Simulation summary

K3Ta2PbO9 in P-3m1, Rb-on-K substitution (site 1 of 2), 1 of 6 replaced | HSE06 | substitution energy E_sub 0.43 eV
HfIrRhSn in I-4m2, Zr-on-Hf substitution, 1 of 8 replaced | PBEsol | substitution energy E_sub 0.01 eV
rhombohedral bismuth ferrite in R3c, Sb-on-Fe substitution, 1 of 8 replaced | HSE06 (remark: doubtful: it includes the strain energy of another functional's geometry) | substitution energy E_sub 2.19 eV
9M-barium iridate, Cl-on-O substitution (site 1 of 6), 1 of 18 replaced | r2SCAN (remark: doubtful: it includes the strain energy of another functional's geometry) | substitution energy E_sub 1.70 eV
rhombohedral BTO, Rb-on-Ba substitution, 1 of 9 replaced | PBEsol | substitution energy E_sub 4.84 eV
NaCl-type indium monoselenide, Li-on-In substitution, 1 of 16 replaced | PET-OMat-S (machine-learned potential) | substitution energy E_sub -1.48 eV
MgZn5Se4Te2 in P31m, Sb-on-Se substitution (site 1 of 2), 1 of 12 replaced | r2SCAN | substitution energy E_sub 2.87 eV
B20 ruthenium monosilicide, Cl-on-Si substitution, 1 of 16 replaced | LAK (remark: doubtful: it includes the strain energy of another functional's geometry) | substitution energy E_sub 4.18 eV
SrTa4O11 in P6322, Y-on-Ta substitution (site 1 of 2), 1 of 8 replaced | SevenNet-l3i5 (machine-learned potential) | substitution energy E_sub 3.37 eV
Rb3SbF6 in R3, Sn-on-Sb substitution, 1 of 4 replaced | vdW-DF2 (remark: doubtful: it includes the strain energy of another functional's geometry) | substitution energy E_sub 0.34 eV
stannite Cu2ZnGeS4 in I-42m, Ir substituting for Cu, 1 in 8 | r2SCAN | substitution energy E_sub 2.84 eV
Sc2SiS in Cmcm, Ge substituting for Si, 1 in 8 | r2SCAN+SOC (remark: doubtful: it includes the strain energy of another functional's geometry) | substitution energy E_sub 0.00 eV